Simulation summary

[Boltzmann transport with scattering in proportion to the density of states (r2SCAN's bands fitted to HSE06's, with spin-orbit coupling)] ThOTe [P4/nmm], temperature: 600, bands: hse06, doping: 20: Seebeck coefficient with 10²⁰ electrons per cm³ at 600 K, with scattering in proportion to the density of states = -71 μV/K, Seebeck coefficient with 10²⁰ holes per cm³ at 600 K, with scattering in proportion to the density of states = 32 μV/K
[Boltzmann transport with scattering in proportion to the density of states (r2SCAN's bands fitted to HSE06's, with spin-orbit coupling)] Bi2SnTe4 [R-3m], temperature: 600, bands: hse06, doping: 20: Seebeck coefficient with 10²⁰ electrons per cm³ at 600 K, with scattering in proportion to the density of states = -64 μV/K, Seebeck coefficient with 10²⁰ holes per cm³ at 600 K, with scattering in proportion to the density of states = 33 μV/K